{"formula": "La3YO6", "sg": "Pm, no. 6", "xc": "r2SCAN", "shortest Y nearest-neighbour distance [Å]": 2.238, "maximum first-shell bond length around yttrium [Å]": 2.256}
{"formula": "YLuSi2O7", "sg": "C2, no. 5", "xc": "r2SCAN", "shortest Y nearest-neighbour distance [Å]": 2.239, "maximum first-shell bond length around yttrium [Å]": 2.342}
{"formula": "monoclinic LiYO2", "sg": "P21/c", "xc": "PBEsol", "shortest Y nearest-neighbour distance [Å]": 2.195, "maximum first-shell bond length around yttrium [Å]": 2.326}
{"formula": "La2YLuO6", "sg": "Pm", "xc": "PBE", "shortest Y nearest-neighbour distance [Å]": 2.219, "maximum first-shell bond length around yttrium [Å]": 2.752}
{"formula": "LaYAl2O6", "sg": "R32, no. 155", "case": "+1.2% uniaxial strain along [11-20]", "xc": "r2SCAN", "remark": "doubtful: the cells may differ in a second way, such as a distortion that only some of them made, so their differences needn't come from the stated change", "shortest Y nearest-neighbour distance [Å]": 2.304, "maximum first-shell bond length around yttrium [Å]": 2.325}
{"formula": "In2GaYN4", "sg": "Pm, no. 6", "xc": "r2SCAN", "shortest Y nearest-neighbour distance [Å]": 2.214, "maximum first-shell bond length around yttrium [Å]": 2.308}